Calculated properties

With optB88-vdW, we obtain for HgSb2Se2Cl2 in C2/m (+2.4% biaxial strain in the (001) plane, other dimensions held) an E_strained − E_unstrained of 6.624 meV atom⁻¹ and a half-trace of the in-plane stress tensor (compression negative) of 1.505 GPa.
With DFT-PBEsol, we obtain for half-Heusler ScAuSn in F-43m (-1% uniaxial strain along [001]) an E_strained − E_unstrained of 0.740 meV atom⁻¹ and a longitudinal stress in uniaxial tension (+) or compression (−) of -1.014 GPa.